Simulation summary

Q: What does r2SCAN+rVV10 give for the CaBr2(110)/Si3Ge(112) [diamond structure (110)] interface?
A: The work of separation is 0.43 J/m², the shortest distance across is 2.41 Å and the interface dipole is 0.22 eV.

Q: What does r2SCAN+rVV10 give for the SrSn(010)/Sc2O2S(0001) interface (remark: this method failed a lab check: work of separation)?
A: The work of separation is 0.60 J/m².

Task: estimate the r2SCAN with HSE06 band edges result for TaN on InP(110) (remark: this method failed a lab check: a barrier's change between two contacts on one III–V crystal; this method failed a lab check: a barrier's change between two nitrides or other such compounds on Si or Ge).
Answer: electron barrier 0.29 eV and hole barrier 1.05 eV

Q: What does r2SCAN with hybrid band edges give for an a-Zn0.9Hf0.1O1.1/GaN gate stack (remark: a learned potential made the glass)?
A: The hole barrier is 0.689 eV.

Task: estimate the HSE06 with spin–orbit coupling result for the InxGa1−xN (x = 0.0625)/AlN heterojunction grown on GaN(0001) (remark: this method failed a lab check: barrier for holes).
Answer: hole barrier from the first layer into the second 0.574 eV

Q: What does r2SCAN+rVV10 give for the W5Si3(110)/BaF2(110) interface (remark: this method failed a lab check: work of separation)?
A: The work of separation is 0.85 J/m².

Task: estimate the r2SCAN+rVV10 with HSE06 band edges result for BaTe2(101)/NaBr(110).
Answer: valence offset (film less substrate) 2.33 eV and conduction offset (film less substrate) -1.93 eV

Q: What does r2SCAN+rVV10 give for the Sb(0001)/Ir(111) interface?
A: The work of separation is 2.19 J/m², the shortest distance across is 2.57 Å and the contact potential is -1.60 eV.

Q: What does r2SCAN+rVV10 give for rhombohedral trifluoride-structured AlF3(01−12) covered by Au(111)?
A: The spacing is 2.56 Å.

Task: estimate the r2SCAN with HSE06 band edges result for AuGa on InGaAs2(001) (remark: this method failed its lab check).
Answer: electron barrier 0.03 eV and hole barrier 0.49 eV

Q: What does r2SCAN with hybrid band edges give for amorphous Ga0.7Al0.3O1.09N0.27 on GaN (remark: a learned potential made the glass)?
A: The hole barrier is 0.565 eV.

Task: estimate the r2SCAN+rVV10 result for lithium metasilicate-structured Li2SiO3(100) covered by Zr(0001) (remark: this method failed its lab check).
Answer: work of separation 1.09 J/m², work of adhesion (at most twice the metal's surface energy) 1.09 J/m² and contact angle 116 degrees

Q: What does r2SCAN+rVV10 give for cuprite-structured Cu2O(111) covered by Ag(111) (remark: this method failed a lab check: a work of adhesion's change between two substrates)?
A: The work of separation is 1.59 J/m², the work of adhesion (at most twice the metal's surface energy) is 1.59 J/m² and the contact angle is 73 degrees.

Task: estimate the r2SCAN+rVV10 result for the LaRh(001)/Zr2N2S(0001) interface.
Answer: shortest distance across 2.04 Å and interface dipole -0.93 eV

Q: What does HSE06 with spin–orbit coupling give for the HgxMg1−xTe (x = 0.625)/CdTe heterojunction grown on CdTe(110)?
A: The electron barrier from the first layer into the second is 0.416 eV, the hole barrier from the first layer into the second is 0.089 eV, the calculated first layer's gap is 0.762 eV and the calculated second layer's gap is 1.266 eV.

Q: What does r2SCAN+rVV10 give for TaN-terminated ε-Fe2N-structured Ta2N(−12−11) covered by Pb(111)?
A: The work of separation is 1.91 J/m², the work of adhesion (at most twice the metal's surface energy) is 0.93 J/m², the contact angle is 0 degrees and the spacing is 2.41 Å.

Q: What does r2SCAN+rVV10 with HSE06 band edges give for TlBr(100)/tetragonal PbTiO3(100)?
A: The valence offset (film less substrate) is 0.37 eV and the conduction offset (film less substrate) is -0.64 eV.

Task: estimate the r2SCAN+rVV10 with HSE06 band edges result for rock salt-structured KBr(001) covered by TiN(001).
Answer: electron barrier 1.38 eV

Task: estimate the r2SCAN meta-GGA result for an a-Al0.5Si0.5O1.5N0.17/4H-SiC gate stack (remark: a learned potential made the glass).
Answer: insulator density 2.473 g/cm³ and insulator's optical permittivity 2.427

Task: estimate the r2SCAN with HSE06 band edges result for ScGa in contact with GaN(10-10) (remark: this method failed its lab check).
Answer: electron barrier 0.95 eV and hole barrier 2.21 eV

Task: estimate the HSE06 hybrid DFT result for Se_Ge at the GaAs/Ge(110) heterointerface (1.46×10¹⁴/cm²).
Answer: energy relative to the main interface site (in place of Ge, in the interior of Ge) 0.43 eV and energy relative to the main interface site (in place of Ge, in the first atomic layer of Ge) 0.00 eV

Task: estimate the r2SCAN+rVV10 result for the InP(110)/LaOF(100) interface.
Answer: work of separation 1.22 J/m², shortest distance across 2.18 Å and interface dipole 2.57 eV

Task: estimate the r2SCAN+rVV10 result for the Fe2B(001)/MgI2(0001) interface.
Answer: shortest distance across 3.80 Å and interface dipole 0.27 eV

Task: estimate the r2SCAN+rVV10 result for scheelite-structured LiYF4(112) covered by Ti(0001) (remark: this method failed a lab check: a work of adhesion's change between two substrates).
Answer: work of separation 1.17 J/m², work of adhesion (at most twice the metal's surface energy) 1.17 J/m² and contact angle 121 degrees